Simulation summary

We ran PBEsol0 on Zr2TiHfO8 (space group P-42m) (remark: doubtful: it includes the strain energy of another functional's geometry) and found that its energy of mixing from HfZrO4 and TiZrO4 in the Pban structure is -10.97 meV/atom.